{"compound": "C16H20CoN14S2", "space_group": "P-1", "method": "r²SCAN+rVV10", "n(H 1s) per atom summed over filled states": 0.6, "centroid of the occupied H 1s PDOS (E_VBM = 0) [eV]": -6.87, "n(S 3p) per atom summed over filled states": 4.4, "centroid of the occupied S 3p PDOS (E_VBM = 0) [eV]": -2.41}
{"compound": "rhombohedral NS3Sc8Se3", "space_group": "R-3m, no. 166", "method": "r2SCAN", "n(S 3p) per atom summed over filled states": 4.7, "barycentre of the filled part of the S 3p band referenced to the Fermi energy [eV]": -5.69}
{"compound": "trigonal Br8CuGa2Rb", "space_group": "P-3, no. 147", "method": "r²SCAN+rVV10", "n(Rb 4p) per atom summed over filled states": 6.0, "centroid of the occupied Rb 4p PDOS (E_VBM = 0) [eV]": -10.90, "n(Cu 3d) per atom summed over filled states": 9.9, "centroid of the occupied Cu 3d PDOS (E_VBM = 0) [eV]": -0.58, "n(Ga 4s) per atom summed over filled states": 1.0, "centroid of the occupied Ga 4s PDOS (E_VBM = 0) [eV]": -8.66}
{"compound": "Rb2K2P3", "space_group": "Cmcm", "method": "r²SCAN+rVV10", "n(Rb 4p) per atom summed over filled states": 6.0, "centroid of the occupied Rb 4p PDOS (E_VBM = 0) [eV]": -12.33, "n(K 3p) per atom summed over filled states": 6.0, "centroid of the occupied K 3p PDOS (E_VBM = 0) [eV]": -15.26, "n(P 3p) per atom summed over filled states": 4.1, "centroid of the occupied P 3p PDOS (E_VBM = 0) [eV]": -2.31}
{"compound": "monoclinic Br9K3Ti2", "space_group": "P2_1, no. 4", "method": "r²SCAN+U+rVV10", "n(K 3p) per atom summed over filled states": 6.0, "centroid of the occupied K 3p PDOS (E_VBM = 0) [eV]": -13.21, "n(Ti 3d) per atom summed over filled states": 2.5, "centroid of the occupied Ti 3d PDOS (E_VBM = 0) [eV]": -2.21, "n(Br 4p) per atom summed over filled states": 5.5, "centroid of the occupied Br 4p PDOS (E_VBM = 0) [eV]": -2.52}
{"compound": "tetragonal Ga2InY2", "space_group": "P4/mbm, no. 127", "method": "r2SCAN", "n(Y 4d) per atom summed over filled states": 2.0, "barycentre of the filled part of the Y 4d band referenced to the Fermi energy [eV]": -1.88, "n(In 5s) per atom summed over filled states": 1.0, "barycentre of the filled part of the In 5s band referenced to the Fermi energy [eV]": -5.99, "n(In 5p) per atom summed over filled states": 2.2, "barycentre of the filled part of the In 5p band referenced to the Fermi energy [eV]": -2.63}
{"compound": "triclinic C14H11NO", "space_group": "P-1, no. 2", "method": "r²SCAN+rVV10", "n(N 2p) per atom summed over filled states": 3.7, "centroid of the occupied N 2p PDOS (E_VBM = 0) [eV]": -5.87}
{"compound": "tetragonal In3TlY4", "space_group": "P4/mmm, no. 123", "method": "r2SCAN", "n(In 5s) per atom summed over filled states": 1.2, "barycentre of the filled part of the In 5s band referenced to the Fermi energy [eV]": -5.94, "n(In 5p) per atom summed over filled states": 2.2, "barycentre of the filled part of the In 5p band referenced to the Fermi energy [eV]": -2.26}
{"compound": "monoclinic MnSSe", "space_group": "C2/m, no. 12", "method": "r²SCAN+rVV10", "n(Mn 3d) per atom summed over filled states": 5.3, "barycentre of the filled part of the Mn 3d band referenced to the Fermi energy [eV]": -3.78, "n(Se 4p) per atom summed over filled states": 4.5, "barycentre of the filled part of the Se 4p band referenced to the Fermi energy [eV]": -3.18, "n(S 3p) per atom summed over filled states": 4.6, "barycentre of the filled part of the S 3p band referenced to the Fermi energy [eV]": -3.51}
{"compound": "trigonal Al4Si6Y3", "space_group": "P-3m1, no. 164", "method": "r2SCAN", "n(Y 4d) per atom summed over filled states": 2.2, "barycentre of the filled part of the Y 4d band referenced to the Fermi energy [eV]": -2.95, "n(Al 3p) per atom summed over filled states": 1.9, "barycentre of the filled part of the Al 3p band referenced to the Fermi energy [eV]": -5.14, "n(Si 3p) per atom summed over filled states": 3.1, "barycentre of the filled part of the Si 3p band referenced to the Fermi energy [eV]": -3.74}
{"compound": "Sr3Pd2Ag2Ge4", "space_group": "Immm", "method": "r2SCAN", "n(Pd 4d) per atom summed over filled states": 9.3, "barycentre of the filled part of the Pd 4d band referenced to the Fermi energy [eV]": -3.53, "n(Ag 4d) per atom summed over filled states": 9.8, "barycentre of the filled part of the Ag 4d band referenced to the Fermi energy [eV]": -5.36, "n(Ge 4s) per atom summed over filled states": 1.6, "barycentre of the filled part of the Ge 4s band referenced to the Fermi energy [eV]": -8.74}
{"compound": "tetragonal ordered Ti3Ga0.75Al0.25", "space_group": "P4/mmm, no. 123", "method": "r2SCAN", "n(Al 3p) per atom summed over filled states": 2.6, "barycentre of the filled part of the Al 3p band referenced to the Fermi energy [eV]": -2.50}
{"compound": "rhombohedral Be2BiCl8Rb", "space_group": "R-3, no. 148", "method": "r²SCAN+rVV10", "n(Rb 4p) per atom summed over filled states": 6.0, "centroid of the occupied Rb 4p PDOS (E_VBM = 0) [eV]": -8.61, "n(Bi 6s) per atom summed over filled states": 2.0, "centroid of the occupied Bi 6s PDOS (E_VBM = 0) [eV]": -9.31, "n(Bi 6p) per atom summed over filled states": 1.8, "n(Cl 3p) per atom summed over filled states": 5.4}
{"compound": "monoclinic Ga3Sc2Si2", "space_group": "C2/m, no. 12", "method": "r2SCAN", "n(Si 3p) per atom summed over filled states": 3.0, "barycentre of the filled part of the Si 3p band referenced to the Fermi energy [eV]": -3.97}
{"compound": "tetragonal CoMnSi2Y2", "space_group": "P-4m2, no. 115", "method": "r2SCAN", "n(Y 4d) per atom summed over filled states": 2.2, "barycentre of the filled part of the Y 4d band referenced to the Fermi energy [eV]": -2.16, "n(Mn 3d) per atom summed over filled states": 5.6, "barycentre of the filled part of the Mn 3d band referenced to the Fermi energy [eV]": -3.13, "n(Co 3d) per atom summed over filled states": 7.9, "barycentre of the filled part of the Co 3d band referenced to the Fermi energy [eV]": -2.10}
{"compound": "hexagonal Co3DyGa2", "space_group": "P6/mmm, no. 191", "method": "r2SCAN", "n(Dy 5d) per atom summed over filled states": 2.2, "barycentre of the filled part of the Dy 5d band referenced to the Fermi energy [eV]": -2.80, "n(Co 3d) per atom summed over filled states": 7.8, "barycentre of the filled part of the Co 3d band referenced to the Fermi energy [eV]": -2.36, "n(Ga 4s) per atom summed over filled states": 1.1, "barycentre of the filled part of the Ga 4s band referenced to the Fermi energy [eV]": -7.35}
{"compound": "triclinic C10H6N2O4S", "space_group": "P-1, no. 2", "method": "r²SCAN+rVV10", "n(C 2p) per atom summed over filled states": 2.5, "centroid of the occupied C 2p PDOS (E_VBM = 0) [eV]": -5.28, "n(H 1s) per atom summed over filled states": 0.6, "centroid of the occupied H 1s PDOS (E_VBM = 0) [eV]": -6.32, "n(O 2p) per atom summed over filled states": 4.5, "centroid of the occupied O 2p PDOS (E_VBM = 0) [eV]": -3.87}
{"compound": "tetragonal PdRhSb2Sr", "space_group": "P4/nmm, no. 129", "method": "r2SCAN", "n(Rh 4d) per atom summed over filled states": 8.6, "barycentre of the filled part of the Rh 4d band referenced to the Fermi energy [eV]": -2.66, "n(Pd 4d) per atom summed over filled states": 9.4, "barycentre of the filled part of the Pd 4d band referenced to the Fermi energy [eV]": -3.13, "n(Sb 5s) per atom summed over filled states": 1.6, "barycentre of the filled part of the Sb 5s band referenced to the Fermi energy [eV]": -9.92}
{"compound": "tetragonal BaGeRh2Sn", "space_group": "I4mm, no. 107", "method": "r2SCAN", "n(Sn 5p) per atom summed over filled states": 2.9, "barycentre of the filled part of the Sn 5p band referenced to the Fermi energy [eV]": -2.83, "n(Ge 4s) per atom summed over filled states": 1.5, "barycentre of the filled part of the Ge 4s band referenced to the Fermi energy [eV]": -8.98, "n(Ge 4p) per atom summed over filled states": 2.9, "barycentre of the filled part of the Ge 4p band referenced to the Fermi energy [eV]": -3.27}
{"compound": "orthorhombic CsHgTe", "space_group": "Immm, no. 71", "method": "r²SCAN+rVV10", "n(Cs 5p) per atom summed over filled states": 6.0, "centroid of the occupied Cs 5p PDOS (E_VBM = 0) [eV]": -9.17, "n(Hg 5d) per atom summed over filled states": 10, "centroid of the occupied Hg 5d PDOS (E_VBM = 0) [eV]": -7.21, "n(Te 5s) per atom summed over filled states": 1.9, "centroid of the occupied Te 5s PDOS (E_VBM = 0) [eV]": -10.84}
{"compound": "trigonal KO8P2Te", "space_group": "P-3, no. 147", "method": "r2SCAN", "n(Te 5p) per atom summed over filled states": 1.5, "centroid of the occupied Te 5p PDOS (E_VBM = 0) [eV]": -8.23, "n(O 2p) per atom summed over filled states": 4.9, "centroid of the occupied O 2p PDOS (E_VBM = 0) [eV]": -4.08}
{"compound": "monoclinic AlO3Rb3", "space_group": "C2/m, no. 12", "method": "r2SCAN", "n(Rb 4p) per atom summed over filled states": 5.9, "centroid of the occupied Rb 4p PDOS (E_VBM = 0) [eV]": -10.27, "n(Al 3p) per atom summed over filled states": 0.8, "centroid of the occupied Al 3p PDOS (E_VBM = 0) [eV]": -2.22, "n(O 2p) per atom summed over filled states": 5.3, "centroid of the occupied O 2p PDOS (E_VBM = 0) [eV]": -1.19}
{"compound": "SrRh2GaGe", "space_group": "P4/nmm", "method": "r2SCAN", "n(Rh 4d) per atom summed over filled states": 8.5, "barycentre of the filled part of the Rh 4d band referenced to the Fermi energy [eV]": -2.65, "n(Ga 4s) per atom summed over filled states": 1.2, "barycentre of the filled part of the Ga 4s band referenced to the Fermi energy [eV]": -6.72, "n(Ga 4p) per atom summed over filled states": 2.1, "barycentre of the filled part of the Ga 4p band referenced to the Fermi energy [eV]": -3.25}
{"compound": "rhombohedral Al12GaMg16", "space_group": "R3m, no. 160", "method": "r2SCAN", "n(Ga 4s) per atom summed over filled states": 1.5, "barycentre of the filled part of the Ga 4s band referenced to the Fermi energy [eV]": -5.37, "n(Ga 4p) per atom summed over filled states": 2.4, "barycentre of the filled part of the Ga 4p band referenced to the Fermi energy [eV]": -3.51, "n(Al 3p) per atom summed over filled states": 3.0, "barycentre of the filled part of the Al 3p band referenced to the Fermi energy [eV]": -3.30}
{"compound": "monoclinic C2KO6Pb", "space_group": "C2/c, no. 15", "method": "r2SCAN", "n(K 3p) per atom summed over filled states": 6.0, "barycentre of the filled part of the K 3p band referenced to the Fermi energy [eV]": -12.00, "n(Pb 6s) per atom summed over filled states": 1.6, "barycentre of the filled part of the Pb 6s band referenced to the Fermi energy [eV]": -6.05, "n(Pb 6p) per atom summed over filled states": 0.9, "barycentre of the filled part of the Pb 6p band referenced to the Fermi energy [eV]": -5.51}
{"compound": "tetragonal Ba2Pt3RhSb4", "space_group": "P-4m2, no. 115", "method": "r2SCAN", "n(Sb 5s) per atom summed over filled states": 1.7, "barycentre of the filled part of the Sb 5s band referenced to the Fermi energy [eV]": -9.87, "n(Sb 5p) per atom summed over filled states": 3.6, "barycentre of the filled part of the Sb 5p band referenced to the Fermi energy [eV]": -3.69}
{"compound": "Tb2Au2Sn", "space_group": "P4/mbm", "method": "r2SCAN", "n(Sn 5p) per atom summed over filled states": 3.0, "barycentre of the filled part of the Sn 5p band referenced to the Fermi energy [eV]": -2.68}
{"compound": "monoclinic KS8Sb5", "space_group": "Pc, no. 7", "method": "r²SCAN+rVV10", "n(K 3p) per atom summed over filled states": 6.0, "centroid of the occupied K 3p PDOS (E_VBM = 0) [eV]": -13.00, "n(Sb 5s) per atom summed over filled states": 1.8, "centroid of the occupied Sb 5s PDOS (E_VBM = 0) [eV]": -8.12, "n(Sb 5p) per atom summed over filled states": 2.4, "n(S 3p) per atom summed over filled states": 4.6}
{"compound": "triclinic Co2Fe3O24P6Sn", "space_group": "P1, no. 1", "method": "r²SCAN+U", "n(Co 3d) per atom summed over filled states": 7.0, "barycentre of the filled part of the Co 3d band referenced to the Fermi energy [eV]": -3.25, "n(Fe 3d) per atom summed over filled states": 5.6, "barycentre of the filled part of the Fe 3d band referenced to the Fermi energy [eV]": -5.63, "n(Sn 5s) per atom summed over filled states": 0.6, "barycentre of the filled part of the Sn 5s band referenced to the Fermi energy [eV]": -8.60}
{"compound": "tetragonal Au3GaPd4", "space_group": "I4/mmm, no. 139", "method": "r2SCAN", "n(Pd 4d) per atom summed over filled states": 9.4, "barycentre of the filled part of the Pd 4d band referenced to the Fermi energy [eV]": -2.51, "n(Au 5d) per atom summed over filled states": 9.7, "barycentre of the filled part of the Au 5d band referenced to the Fermi energy [eV]": -4.12, "n(Ga 4s) per atom summed over filled states": 1.3, "barycentre of the filled part of the Ga 4s band referenced to the Fermi energy [eV]": -6.71}
{"compound": "monoclinic C6H13O3PSe", "space_group": "Cc, no. 9", "method": "r²SCAN+rVV10", "n(C 2p) per atom summed over filled states": 3.0, "centroid of the occupied C 2p PDOS (E_VBM = 0) [eV]": -4.50, "n(H 1s) per atom summed over filled states": 0.7, "centroid of the occupied H 1s PDOS (E_VBM = 0) [eV]": -4.83, "n(P 3p) per atom summed over filled states": 1.4, "centroid of the occupied P 3p PDOS (E_VBM = 0) [eV]": -5.67}
{"compound": "monoclinic AsPRh", "space_group": "P2_1/c, no. 14", "method": "r2SCAN", "n(P 3p) per atom summed over filled states": 3.4, "centroid of the occupied P 3p PDOS (E_VBM = 0) [eV]": -3.97}